Computed values

r²SCAN+SOC gives ordered In$_{0.25}$Ga$_{0.75}$As$_{0.25}$P$_{0.25}$Sb$_{0.5}$ [Cm] a ΔH$_f$ of -0.30 eV per atom.
DFT-PBEsol gives wolframite-type ScTaO$_4$ a ΔH$_f$ of -3.29 eV per atom.
DFT-PBE gives NiCuAl2 [Cm] a ΔH$_f$ of -0.39 eV per atom.
PET-OMat-S (machine-learned potential) gives Co$_2$Ni$_3$CuAl$_6$ [Pmm2] a ΔH$_f$ of -0.57 eV per atom.
DFT-PBEsol gives NbAs [I4$_1$md] a ΔH$_f$ of -0.75 eV per atom.
MACE-MPA-0+D3(BJ) (machine-learned potential) predicts that YInGa$_4$Al$_2$N$_8$ [Cm] has a ΔH$_f$ of -0.82 eV per atom.
DFT (LDA) gives TaNbN [P31m] (remark: doubtful: it includes the strain energy of another functional's geometry) a ΔH$_f$ of -1.21 eV per atom.
DFT-PBE predicts that Ti$_3$CN$_2$ [Immm] has a ΔH$_f$ of -1.49 eV per atom.
vdW-DF-cx predicts that IrO2 [P42/mnm] (remark: doubtful: it includes the strain energy of another functional's geometry) has a ΔH$_f$ of -0.90 eV per atom. Measurements on IrO2 (P42/mnm) find a formation enthalpy of -249.4 kJ/mol.
r²SCAN+D3(BJ) predicts that Bi2Te3-type In$_2$Te$_3$ (remark: doubtful: it includes the strain energy of another functional's geometry) has a ΔH$_f$ of -0.36 eV per atom. Experiment gives In2Te3 (F-43m) a formation enthalpy of -47.4 kcal/mol (298 K, combustion calorimetry).
DFT-PBEsol predicts that ordered Sr$_{0.5}$Ca$_{0.5}$TiO$_3$ [I$\bar{4}$2m] has a ΔH$_f$ of -3.26 eV per atom.
r²SCAN+rVV10 predicts that GeSb2S2Te2 [R3m] has a ΔH$_f$ of -0.13 eV per atom.
DFT (LDA) gives ordered Si$_{1.5}$Ge$_{0.5}$C [Imm2] (remark: doubtful: it includes the strain energy of another functional's geometry) a ΔH$_f$ of 0.14 eV per atom.
PBE+D3(BJ) predicts that TiVWMoS$_8$ [Pmm2] has a ΔH$_f$ of -1.01 eV per atom.
DFT-PBEsol predicts that ordered Hg$_{0.25}$Zn$_{0.75}$S$_{0.5}$Te$_{0.5}$ [Cm] has a ΔH$_f$ of -0.40 eV per atom.
MACE-MPA-0 (machine-learned potential) gives SrLa$_3$Si$_8$ [C222] a ΔH$_f$ of -0.59 eV per atom.